Computed values

| Compound | Case | Functional | Remark | Core-level In 3d binding-energy shift (relative to its element's mean in the defect-free film) [eV] |
|---|---|---|---|---|
| amorphous InGaZnO4 of low density (5.24 g/cm³) | In atom (neighbours O at 2.10, 2.10, 2.11, 2.18 and 2.19 Å; nearest metal Zn at 2.96 Å), defect-free, quenched sample 8 | r2SCAN ΔSCF | not checked against measurements; a learned potential made the glass | -0.36 |